DFT results

compound; symmetry; method; result
Na3Bi2ScSe6; C2/m; r2SCAN+rVV10 shifted to the HSE06 gap; "computed onset above band gap 0.47 eV; onset of direct absorption at 10 per μm 2.73 eV; direct absorption at 589 nm 0.00 per μm; efficiency of an ideal solar cell 0.5 μm thick by direct absorption 8.0 %"
BaSn2I6; R-3m; r2SCAN + spin-orbit coupling; "valence spin splitting 0.00 meV; valence spin splitting coefficient α 0.00 eV Å; conduction spin splitting 0.00 meV; conduction spin splitting coefficient α 0.00 eV Å"
Mg5Rh6Sb; Immm; r2SCAN meta-GGA; resistivity times mean free path along worst axis 15.8 ×10⁻¹⁶ Ω m²
Ba2Zn7In; P-4m2; r2SCAN meta-GGA; energy of formation -0.24 eV per atom
CaAgP; Pnma; r2SCAN + spin-orbit coupling; "valence spin splitting 0.00 meV; valence spin splitting coefficient α 0.00 eV Å; conduction spin splitting 0.00 meV; conduction spin splitting coefficient α 0.00 eV Å"
Ba2PdZn7; P-4m2; r2SCAN meta-GGA; "interband ε2 (0.5 eV) 105; interband ε2 (0.75 eV) 57; interband ε2 (1 eV) 39; interband ε2 (1.25 eV) 29; interband ε2 (1.5 eV) 21; interband ε2 (2 eV) 12"
ZrPd6Au; P4/mmm; r2SCAN meta-GGA; "reflectance (450 nm) 62 %; reflectance (550 nm) 58 %; reflectance (633 nm) 55 %; reflectance (650 nm) 55 %"
Zn2(TeO3)F2; Pnma; r2SCAN meta-GGA; "elastic constant (C11) 123 GPa; elastic constant (C12) 59.0 GPa; elastic constant (C13) 51.3 GPa; elastic constant (C22) 167 GPa; elastic constant (C23) 62.5 GPa; elastic constant (C33) 118 GPa"
Hf3Rh4Ag; R-3m; r2SCAN meta-GGA; "absorption of a small sphere in water (400 to 700 nm) 13 μm²/μm³; absorption of a small sphere in water (700 to 1350 nm) 6.8 μm²/μm³"
PtAgZn2; Fm-3m; r2SCAN meta-GGA; states at Fermi level with spin-orbit coupling 0.29 per eV per atom
Cs3LaBr6; C2/c; r2SCAN+rVV10; "mean Bader basin volume (Cs) 39.6 Å³; mean Bader basin volume (La) 21.6 Å³; mean Bader basin volume (Br) 43.4 Å³"
Nd3CoAlS7; P63; r2SCAN meta-GGA; energy of formation -1.85 eV per atom
SrLa2MgRh; P4/mmm; r2SCAN meta-GGA; bulk modulus 40 GPa
Ba4SbAs2; I-42d; r2SCAN+rVV10; "colour CIELAB (L*) 64; colour CIELAB (a*) -4; colour CIELAB (b*) 3; colour CIELAB (C*) 5"
LiCuHg2Br6; P1; r2SCAN+rVV10; volume 26.3 Å³ per atom
BaCu2HfS4; I222; r2SCAN meta-GGA; "electrons per atom (filled shells, Ba 5p) 6.0; band centre from the valence band top (filled shells, Ba 5p) -13.32 eV; electrons per atom (filled shells, Cu 3d) 9.7; band centre from the valence band top (filled shells, Cu 3d) -2.14 eV; electrons per atom (filled shells, Hf 5d) 2.7; electrons per atom (filled shells, S 3p) 4.9"